At the DFT-r2SCAN level, 6R-CaSi2 (R-3m) shows an elastic constant (C11) of 142 GPa, an elastic constant (C12) of 51.2 GPa, an elastic constant (C13) of 32.7 GPa, an elastic constant (C33) of 98.0 GPa, an elastic constant (C44) of 47.3 GPa and an elastic constant (C14) of 13.4 GPa.
According to DFT-r2SCAN, YAlSi2 (P-3m1) has a formation energy of -0.49 eV per atom.
At the r²SCAN with spin–orbit coupling level, CsSr2IO6 (R3, no. 146) shows a valence spin splitting of 0.00 meV and a conduction spin splitting of 0.00 meV.
At the r²SCAN shifted to the HSE06 gap level, K2Ag2PbF6 (C2/m, no. 12) shows an onset of direct absorption at 1 per μm of 4.42 eV, a computed onset above band gap of 0.21 eV, an onset of direct absorption at 10 per μm of 4.63 eV, a direct absorption at 589 nm of 0.00 per μm and an efficiency of an ideal solar cell 0.5 μm thick by direct absorption of 0.0 %.
At the DFT-r2SCAN level, Sc3Rh3Ge2Si (P-62m, no. 189) shows a nearest neighbours (Rh–Si) of 2.46 Å, a nearest neighbours (Rh–Ge) of 2.60 Å and a nearest neighbours (Sc–Ge) of 2.75 Å.
At the r²SCAN+rVV10 shifted to the HSE06 gap level, Cs2Cd2S3 (C2/m, no. 12) shows a refractive index at 589 nm (at 24° from c) of 2.16, a refractive index at 589 nm (along b) of 2.25 and a refractive index at 589 nm (at 10° from a) of 2.28.
According to r²SCAN+rVV10, Y6SnSe5 (C2/m, no. 12) has a colour CIELAB (L*) of 59, a colour CIELAB (a*) of -4, a colour CIELAB (b*) of -6 and a colour CIELAB (C*) of 7.
At the DFT-r2SCAN level, LiGd(CO3)2 (C2/c, no. 15) shows a hole mass (along a) of 1.4 m_e, a hole mass (normal to the ab plane) of 4.3 m_e and a hole mass (along b) of 4.9 m_e.
At the r²SCAN+U+rVV10 level, K3NaVCl6 (R-3c, no. 167) shows a net magnetic moment of 0.00 μB per atom.
According to DFT-r2SCAN, La3Zn2Ge (P-3m1, no. 164) has a nearest neighbours (La–Zn) of 3.12 Å and a nearest neighbours (La–Ge) of 3.22 Å.
According to DFT-r2SCAN, Li5Tl2 (R-3m, no. 166) has a states at the Fermi level of 0.33 per eV per atom.
According to DFT-r2SCAN, La2CuIn (Fm-3m, no. 225) has a mean Bader basin volume (La) of 25.7 Å³, a mean Bader basin volume (Cu) of 26.4 Å³ and a mean Bader basin volume (In) of 35.7 Å³.